Computed values

According to r2SCAN, Ta₂₇N (space group I4/mmm) (NM calculation) has a calculated VBM–CBM gap of 0.0 eV. According to HSE06, hexagonal boron nitride has a calculated VBM–CBM gap of 5.5 eV. In the lab, it shows a band gap of 6.4 eV (hexagonal, approximate). At the r2SCAN+rVV10 level, orthorhombic perovskite strontium stannate (space group Pnma) shows a calculated VBM–CBM gap of 2.7 eV. In experiments on it, the optical gap is 3.88 eV (298 K, direct allowed transition, undoped, UV-visible absorption). At the evGW0 level, ZnWO4 (space group P2/c) shows a calculated VBM–CBM gap of 4.9 eV. According to HSE06, cadmium cyanamide (space group I4̄2d) has a calculated VBM–CBM gap of 3.8 eV. At the HSE06 level, BaNdInO₄ (space group P2₁/c) (remark: 4f levels left out) shows a calculated VBM–CBM gap of 4.2 eV. According to DD-r2SCANH with spin-orbit coupling, bismuth orthoborate (space group P2₁/c) has a calculated VBM–CBM gap of 4.9 eV. At the HSE06 level, CeHf₃O₈ (space group P1̄) shows a calculated VBM–CBM gap of 3.9 eV. According to HSE06, SrAu₂As₄ (space group Fddd) has a calculated VBM–CBM gap of 0.1 eV. At the r2SCAN level, rubidium manganate (space group Pnma) shows a calculated VBM–CBM gap of 0.1 eV. At the HSE06 level, HgSb₄Te₇ (space group P3̄m1) shows a calculated VBM–CBM gap of 0.2 eV. According to HSE06, Cs₁₆BrF₁₅ (space group Fm3̄m) has a calculated VBM–CBM gap of 7.2 eV.